Calculated properties

BaSrCaFeO5 in Imm2, #44 | DFT-PBEsol | volume per atom 13.5 A^3/atom
intermetallic MnAu2Ga in Fm-3m, #225, ε_[110] = +2.4%, uniaxial | DFT-PBEsol | volume per atom 15.8 A^3/atom